Calculated properties

YCoSi2 (Cmcm) by r2SCAN with spin–orbit coupling (remark: not checked against measurements) => ballistic conductance per area (across the (111) plane) 0.685 ×10¹⁵ S/m², ballistic conductance per area (mean over all planes) 0.586 ×10¹⁵ S/m²